DFT results

2H-WS2 (space group P63/mmc), Si on S's site, in the growth that favours it most; r2SCAN+rVV10 with HSE06 band edges; midgap formation energy: 2.48 eV
In4PtIrBa2 (space group Amm2, orthorhombic), (100) surface plane, top layer In, then BaPt; r²SCAN; vacuum work function: 3.8 eV
OsCu2Br6 (space group R-3, rhombohedral); r2SCAN+rVV10; net magnetization: 0.0 Bohr magnetons per atom
bixbyite In2O3 (space group Ia-3), In vacancy, site 24d at 0.28 0 0.25; HSE (remark: further charges may be stable); ε(2+/+) − E_v: 0.90 eV; E_c − ε(2+/+): 1.69 eV; ε(+/0) − E_v: 1.31 eV; E_c − ε(+/0): 1.29 eV; ε(0/-) − E_v: 2.04 eV; E_c − ε(0/-): 0.55 eV